clean Cu(111), (cyclopentadienyl)tris(dimethylamido)hafnium adsorbed on a full inhibitor layer of octylphosphonic acid (bound by OctPO3H2 → PC8H18O3* + ½ H2; 5.4 per nm²), less one molecule per cell,, slab cell with a surface area of 1.48 nm² by transition-state theory on optB88-vdW//r2SCAN+rVV10 (remark: not checked against measurements; the reference layer relaxed to a lower form; with estimated vibrations) => log10 of the rate constant of molecular desorption in s⁻¹ (150 °C) 10.7, log10 of the rate constant of molecular desorption in s⁻¹ (250 °C) 12.3
bare W(110), reaction Ru(EtCp)2 → C14H17Ru* + H* (by C-H scission; Ru(EtCp)2 = bis(ethylcyclopentadienyl)ruthenium) at a full inhibitor layer of aniline (bound by aniline → C6H6N* + ½ H2; 2.7 per nm²), 1.48 nm² cell, gas at 10 Pa by transition-state theory on r2SCAN+rVV10 (remark: not checked against measurements; assumes that the H is carried off; the inhibitors move aside, over an unknown barrier; with estimated vibrations) => log10 of the net rate per site in s⁻¹, ignoring competing reactions (150 °C) -3.5, log10 of the net rate per site in s⁻¹, ignoring competing reactions (250 °C) -3.2, log10 of the net rate per site in s⁻¹, ignoring competing reactions (350 °C) -2.9
amorphous InGaZnO$_4$ with 6.9 OH/nm², reaction O-H* + HfCp(NMe2)3 → O-Hf(NMe2)3* + CpH (HfCp(NMe2)3 = (cyclopentadienyl)tris(dimethylamido)hafnium), slab cell with a surface area of 1.16 nm² by rev-vdW-DF2//r2SCAN+rVV10 (remark: not checked against measurements; one patch of a glass that a learned potential made; the slab has a lower form) => reaction energy (from the separated reactants to the adsorbed products) -1.92 eV, reaction energy (from the separated reactants to the separated products) -1.73 eV, reaction energy (from the separated reactants to the separated products, with the surface annealed) -1.98 eV, desorption energy of the gaseous product 0.19 eV
Ru(0001) slab carrying a complete H adlayer in the fcc hollows, reaction Hf(NEtMe)4 → C12H31HfN4* + H* (by C-H scission; Hf(NEtMe)4 = tetrakis(ethylmethylamido)hafnium), slab cell with a surface area of 1.01 nm² by r2SCAN+rVV10 (remark: crowded by its periodic images) => C-H distance at the transition state (a bond that the reaction breaks) 2.65 Å, lower bound on the transition state's imaginary frequency 493 cm-1, zero-point correction to the transition-state energy (relative to the separated reactants) -0.12 eV
amorphous SiO2 with 4.1 OH per nm², reaction O-H* + ZrCp(NMe2)3 → O-Zr(C5H5)(NMe2)2* + HNMe2 (ZrCp(NMe2)3 = (cyclopentadienyl)tris(dimethylamido)zirconium) at a full inhibitor layer of (dimethylamino)trimethylsilane (bound by SiMe3(NMe2) + H* → SiC3H9* + C2H7N; 2.8 per nm²), less one molecule per cell,, 1.45 nm² cell, gas at 10 Pa by transition-state theory on optB88-vdW//r2SCAN+rVV10 (remark: not checked against measurements; an unconfirmed saddle; one patch of a glass that a learned potential made; the separated products may be too high; the slab has a lower form; with estimated vibrations) => log10 of the net rate per site in s⁻¹, ignoring competing reactions (150 °C) 4.2, log10 of the net rate per site in s⁻¹, ignoring competing reactions (250 °C) 4.0, log10 of the net rate per site in s⁻¹, ignoring competing reactions (350 °C) 3.2
amorphous HfO2 with 6.7 OH per nm², reaction SiMe2(C2H4CF3)(NMe2) → SiMe2(C2H4CF3)* + NMe2* (SiMe2(C2H4CF3)(NMe2) = (dimethylamino)dimethyl(3,3,3-trifluoropropyl)silane), 1.19 nm² cell, gas at 10 Pa by transition-state theory on rev-vdW-DF2//r2SCAN+rVV10 (remark: this method missed its lab check on sticking probabilities; one patch of a glass that a learned potential made; other bonds change too; the saddle covers only part of the step; with estimated vibrations) => log10 of the rate constant of the reaction from the adsorbed state in s⁻¹ (250 °C) 3.3
amorphous WO$_3$ slab with a surface OH density of 4.1 per nm², modeling the native oxide on tungsten, H2O adsorbed on a full inhibitor layer of trimethoxy(propyl)silane (bound by Si(nPr)(OMe)3 + H* → SiC5H13O2* + CH4O; 2.0 per nm²), slab cell with a surface area of 1.46 nm² by r2SCAN+rVV10 (remark: one patch of a glass that a learned potential made) => shortest distance from the molecule's H to the surface's O 1.90 Å, net Bader charge of the adsorbed molecule -0.01 e
TiN(111), with a full layer of O in the places of the next N, and H on one O in three, carrying the product of Ru(chd)(CO)3 → Ru(chd)(CO)2* + CO, reaction Ru(chd)(CO)2* + H2 → Ru(chd)(CO)2(H2) (which leaves the surface), A = 0.93 nm², P = 10 Pa by transition-state theory on rev-vdW-DF2//r2SCAN+rVV10 (remark: not checked against measurements) => log10 of the net rate per site in s⁻¹, ignoring competing reactions (150 °C) -1.7, log10 of the net rate per site in s⁻¹, ignoring competing reactions (250 °C) -0.6, log10 of the net rate per site in s⁻¹, ignoring competing reactions (350 °C) 0.1, log10 of the net rate per site in s⁻¹, ignoring competing reactions (450 °C) 0.6
OH-terminated disordered RuO$_2$ layer on Ru(0001) at 3.8 OH/nm², modelling native ruthenium oxide, tetrakis(dimethylamido)hafnium adsorbed on a full inhibitor layer of butanethiol (bound by BuSH + OH* → C4H9S* + H2O; 3.8 per nm²), slab cell with a surface area of 1.57 nm² by transition-state theory on r2SCAN+rVV10 (remark: not checked against measurements; its electronic state is in doubt; one patch of a glass that a learned potential made; with estimated vibrations) => Arrhenius activation energy of molecular desorption (250 °C) 1.03 eV, log10 of the prefactor of molecular desorption in s⁻¹ (250 °C) 19.1, log10 of the rate constant of molecular desorption in s⁻¹ (150 °C) 6.7, log10 of the rate constant of molecular desorption in s⁻¹ (250 °C) 9.1, log10 of the rate constant of molecular desorption in s⁻¹ (350 °C) 10.7
bare TiSi$_2$ (C54) (001), reaction MoCl5 → MoCl4* + Cl* at a full inhibitor layer of bis(dimethylamino)dimethylsilane (bound by SiMe2(NMe2)2 → SiC4H12N* + C2H6N*; 1.3 per nm²), less one molecule per cell,, slab cell with a surface area of 1.57 nm² by rev-vdW-DF2//r2SCAN+rVV10 (remark: not checked against measurements; its electronic state is in doubt; the slab has a lower form) => transition-state energy (relative to the separated reactants) -7.20 eV, activation barrier (from the adsorbed state) 0.11 eV, shift of the transition-state energy by the inhibitor (inhibited less uninhibited surface, each at its best site) -0.40 eV, reaction energy (from the separated reactants to the adsorbed products) -7.48 eV
GaN(0001) surface terminated by OH on three quarters of the top Ga and by H$_2$O on the remaining quarter, reaction O-H* + MoCl5 → O-MoCl4* + HCl, A = 1.05 nm², P = 10 Pa by transition-state theory on ωB97M-V//r2SCAN+rVV10 (remark: r2SCAN+rVV10 missed its lab check on sticking probabilities; a higher saddle may lie on the way; a lower, reacted state exists; other bonds change too; the polar slab has an unscreened field; the slab has a lower form) => log10 of the reverse rate constant in s⁻¹ (250 °C) 4.5
bare CoSi2(111), ending in a Si-Co-Si trilayer, reaction MoCl5 → MoCl4* + Cl* at a full inhibitor layer of (dimethylamino)trimethylsilane (bound by SiMe3(NMe2) → SiC5H14N* + H*; 2.7 per nm²), 1.10 nm² cell by r2SCAN+rVV10 (remark: not checked against measurements; includes a rearrangement of the surface; other bonds change too; the inhibitors move aside, over an unknown barrier; the top may be a constrained point on the way into the layer) => transition-state energy (relative to the separated reactants) -1.32 eV, shift of the transition-state energy by the inhibitor (inhibited less uninhibited surface, each at its best site) 1.94 eV